Calculated properties

HSE06 ΔSCF on r²SCAN+rVV10 geometries run on wurtzite ZnO(10-10) hydroxylated to 3.0 terminal and 3.0 bridging OH plus 3.0 adsorbed H2O per nm², Cl atom (bonded to Zn of the surface; accepting 2 H bonds from O) of reacted MoO2Cl2 (split into ClHMoO3 (with OH from the slab, with no bond to the surface) and Cl (on Zn)), adsorption density 0.75 nm⁻² (remark: not checked against measurements; other products may be lower) finished: Cl 2p3/2 binding energy shift relative to Cl bonded to Mo in gas-phase MoO2Cl2 = -3.18 eV
PBEsol ΔSCF on r²SCAN+rVV10 geometries run on hydroxylated monoclinic HfO2(-111) surface (2.3 terminal OH/nm², 2.3 bridging OH/nm²), Cl atom (bonded to Hf of the surface) of reacted WCl6 (split into Cl5W (on Hf and O) and Cl (on Hf)), adsorption density 0.76 nm⁻² (remark: not checked against measurements; other products may be lower) finished: Cl 2p3/2 binding energy shift relative to Cl bonded to W in gas-phase WCl6 = -2.87 eV
HSE06 ΔSCF on r²SCAN+rVV10 geometries run on β-Si3N4 (10-10) surface without adsorbates, Cl atom (bonded to Si, and to Si of the surface) of intact adsorbed SiMe3Cl, adsorption density 0.76 nm⁻² (remark: not checked against measurements; at best metastable, as a reacted form is lower) finished: Cl 2p3/2 binding energy shift relative to Cl bonded to Si in gas-phase trimethylchlorosilane = 1.65 eV
r²SCAN ΔSCF on r²SCAN+rVV10 geometries run on hydroxylated monoclinic ZrO2(-111), with 4.5 bridging OH per nm², Cl atom (bonded to Zr of the surface; accepting an H bond from O) of reacted HfCp2Cl2 (split into C10H10ClHf (on O) and Cl (on Zr)), coverage 0.75 per nm² (remark: not checked against measurements; other products may be lower) finished: core-level Cl 2p3/2 binding-energy shift (relative to Cl bonded to Hf in gaseous HfCp2Cl2) = -1.61 eV, initial-state part of the Cl 2p3/2 shift (relative to Cl bonded to Hf in gaseous HfCp2Cl2) = -0.52 eV, final-state (screening) part of the Cl 2p3/2 shift (relative to Cl bonded to Hf in gaseous HfCp2Cl2) = -1.09 eV